BaAgSF (space group P4/nmm) by LAK -> m$_{e}$* 0.43 m_0
rock-salt SrS by PW91 -> m$_{e}$* 0.41 m_0
MgCdHgS3 (space group P3m1) by DFT (PBE) -> m$_{e}$* 0.11 m_0
ScAl$_{2}$N$_{3}$ (space group I$\bar{4}$m2) by SCAN -> m$_{e}$* 0.48 m_0
SrMg$_{2}$N$_{2}$ (space group P$\bar{3}$m1) by r2SCAN meta-GGA (remark: doubtful) -> m$_{e}$* 0.23 m_0
LaNbS$_{4}$ (space group C2/c) by r2SCAN meta-GGA -> m$_{e}$* 0.53 m_0
beta-Li$_{3}$Sb by DFT (PBE) -> m$_{e}$* 0.36 m_0
NaSbF$_{6}$ (space group Fm$\bar{3}$m), +3% strain along [111], no Poisson relaxation by DFT-LDA -> m$_{e}$* 0.84 m_0
ordered Mg$_{0.5}$Zn$_{0.5}$Se (space group Cm) by PBE+D3 -> m$_{e}$* 0.15 m_0
Cs$_{2}$SnBr$_{2}$Cl$_{4}$ (space group I4/mmm) by r2SCAN meta-GGA -> m$_{e}$* 0.53 m_0
calcite-type ScBO$_{3}$ (space group R$\bar{3}$c), P = 4.5 GPa by DFT (PBEsol) -> m$_{e}$* 1.35 m_0
FeSi-type RuSi (space group P213) by DFT (PBEsol) (remark: doubtful: the gap is so narrow that the bands may be inverted) -> m$_{e}$* 0.92 m_0
Tl$_{2}$SiF$_{6}$ (space group Fm$\bar{3}$m) by r2SCAN meta-GGA -> m$_{e}$* 0.54 m_0
half-Heusler HfPtGe, [001] axis strained uniaxially by +1.6% by DFT (PBE) (remark: doubtful) -> m$_{e}$* 1.05 m_0
Al$_{3}$PN$_{2}$ (space group Cmc2$_{1}$) by optB88-vdW -> m$_{e}$* 0.39 m_0
NaH (space group Fm-3m) by DFT (PBE) -> m$_{e}$* 0.48 m_0